First-principles data

Ti2W2C3 (Cmmm)
functional: GGA-PBEsol
compression modulus: 283 GPa

ZnBeSiO4 (R-3)
functional: r²SCAN
net magnetization: 0.00 Bohr magnetons per atom

TiGe3O8 (P3_121), neutral O vacancy (V(O)), O-rich
functional: HSE
E_f: 3.17 eV

Co20B7 (001) surface (I4)
functional: r²SCAN
surface formation energy: 2.40 J m⁻²

Tm3Ni6Al2 (Im-3m)
functional: r²SCAN
remark: 4f moments left out
net magnetization: 0.00 Bohr magnetons per atom

U2B2O8(SeO3) (P-1)
functional: r2SCAN+D4
net magnetization: 0.00 Bohr magnetons per atom

LiCa4GaAs2Te3 (001) surface (P2/m)
functional: r2SCAN+rVV10
surface formation energy: 0.69 J m⁻²

pyrochlore-type Sc2Si2O7
functional: r²SCAN
enthalpy of formation: -3.37 eV/atom

AlSi3C3N (P3m1)
functional: r²SCAN
compression modulus: 222 GPa

Li4Fe3CrO8 (P-4m2)
functional: r2SCAN+U
mean atomic volume: 8.8 Å³ per atom

Ti2MoSi (311) surface (F-43m)
functional: r²SCAN
surface formation energy: 1.96 J m⁻²

Hf6Pd16Al7 (100) surface (Fm-3m)
functional: r²SCAN
surface formation energy: 1.84 J m⁻²